First-principles data

triclinic C2FIn3 [No. 1]; r²SCAN; volume 19.2 Å³ per atom
rhombohedral MnRuTc3V3 [No. 160]; r2SCAN+rVV10; volume 13.4 Å³ per atom
rhombohedral CuSbTe2 [No. 166]; r2SCAN+rVV10; volume 25.2 Å³ per atom
SrTi3Ag5 [Cmcm]; r²SCAN; volume 20.0 Å³ per atom
tetragonal MgSe [No. 129], nonmagnetic calculation; r²SCAN; volume 24.9 Å³ per atom
cubic Pd5Te3 [No. 215]; r2SCAN+rVV10; volume 20.4 Å³ per atom
orthorhombic Al5ErNi2 [No. 71]; r²SCAN; volume 15.9 Å³ per atom
Mn22CoB6 [Fm-3m]; r²SCAN; volume 11.1 Å³ per atom